At the r²SCAN level, α-SrGeO₃ shows a percent a-axis strain at 1% volumetric strain of 0.44, an axial strain ε_b (%) at a volume strain of 1% of 0.46 and a percent change in lattice parameter c per 1% change in volume of 0.14.

At the r²SCAN level, PtGe2 (space group Pnnm) shows a percent a-axis strain at 1% volumetric strain of 0.14, an axial strain ε_b (%) at a volume strain of 1% of 0.17 and a percent change in lattice parameter c per 1% change in volume of 0.69.